Computed values

Task: estimate the SCAN result for ordered Hf0.5Zr0.25Ti0.25Si2 in C222.
Answer: density of states within about 0.4 eV of the Fermi level 0.307 states/eV per atom